Calculations on argon at an interstitial site (Ar_i) in t-ZrO2 (at the chemical-potential limit giving the lowest formation energy, Δμ(Ar) = 0 eV (elemental reference)) with r2SCAN with HSE06 band edges (remark: a lower state may be missing; not checked against measurements) yield a formation energy (charge +3, Fermi level at VBM) of 2.22 eV, a formation energy (charge +2, Fermi level at VBM) of 3.21 eV, a formation energy (charge +1, Fermi level at VBM) of 6.00 eV, a formation energy (charge 0, Fermi level at VBM) of 7.45 eV, a formation energy (charge -1, Fermi level at VBM) of 12.60 eV and a defect formation energy at mid-gap of 7.45 eV. With r2SCAN with HSE06 band edges, we obtain for silver at an interstitial site (Ag_i) in rutile TiO2 (at the chemical-potential limit giving the lowest formation energy, Δμ(Ag) = 0 eV (elemental reference)) (remark: a lower state may be missing; the guest may have taken a host atom's site; not checked against measurements) a formation energy (charge +2, Fermi level at VBM) of 0.11 eV, a formation energy (charge +1, Fermi level at VBM) of 1.59 eV and a defect formation energy at mid-gap of 3.28 eV. Calculations on iridium incorporated on the carbon sublattice (IrC) in 3C-SiC [F-43m] (at the chemical-potential limit giving the lowest formation energy, Δμ(Ir) = -0.87 eV, Δμ(C) = 0 eV (elemental references)) with r2SCAN with HSE06 band edges + a hydrogenic model with r2SCAN's band mass (remark: not converged with the cell's size; not checked against measurements) yield a formation energy (charge 0, Fermi level at VBM) of 5.20 eV. Calculations on tantalum incorporated on the molybdenum sublattice (TaMo) in 3R-MoS2 (at the chemical-potential limit giving the lowest formation energy, Δμ(Ta) = -3.19 eV, Δμ(Mo) = -2.54 eV (elemental references)) with r2SCAN+rVV10 with HSE06 band edges (remark: not checked against measurements) yield a formation energy (charge -1, Fermi level at VBM) of 0.20 eV and a defect formation energy at mid-gap of -0.51 eV. With DFT-HSE06, we obtain for ruthenium incorporated on the gallium sublattice (RuGa) in ZB GaAs (chemical potentials referenced to the elemental phases) (remark: not converged with the cell's size; a hybrid suits this metal reservoir poorly; not checked against measurements) a formation energy (charge -1, Fermi level at VBM) of 3.35 eV. With r2SCAN+rVV10 with HSE06 band edges, we obtain for Ru on As's site in As2Se3 [C2/m] (on the 4i site with 6 Se neighbours at a mean 2.68 Å, in the growth that favours it most, with chemical potentials relative to the elements of -1.42 eV for Ru and -0.14 eV for As) (remark: not checked against measurements) a formation energy (charge +1, Fermi level at VBM) of 0.64 eV, a formation energy (charge 0, Fermi level at VBM) of 0.90 eV, a formation energy (charge -1, Fermi level at VBM) of 1.55 eV, a formation energy (charge -2, Fermi level at VBM) of 2.88 eV, a formation energy (charge -3, Fermi level at VBM) of 3.55 eV and a defect formation energy at mid-gap of 0.90 eV. With r2SCAN+rVV10 with HSE06 band edges, we obtain for iodine incorporated on the selenium sublattice (ISe) in 2H-WSe2 [P6_3/mmc] (at the chemical-potential limit giving the lowest formation energy, Δμ(I) = -1.06 eV, Δμ(Se) = -0.92 eV (elemental references)) (remark: the defect may not keep this charge in a larger cell; not checked against measurements) a formation energy (charge -2, Fermi level at VBM) of 6.37 eV. Calculations on Bi on Al's site in InAl7N8 [Cm] (an ordered alloy, on the 2a site with 4 N neighbours at a mean 1.91 Å, with chemical potentials relative to the elements of -0.17 eV for Bi and -3.06 eV for Al) with r2SCAN with HSE06 band edges (remark: not checked against measurements) yield a formation energy (charge +2, Fermi level at VBM) of 0.24 eV, a formation energy (charge +1, Fermi level at VBM) of 1.73 eV, a formation energy (charge 0, Fermi level at VBM) of 3.99 eV, a formation energy (charge -1, Fermi level at VBM) of 8.51 eV and a defect formation energy at mid-gap of 3.99 eV. With DFT-HSE06, we obtain for antimony incorporated on the phosphorus sublattice (SbP) in zinc-blende AlP (chemical potentials referenced to the elemental phases) (remark: not converged with the cell's size; not checked against measurements) a formation energy (charge +1, Fermi level at VBM) of 1.36 eV.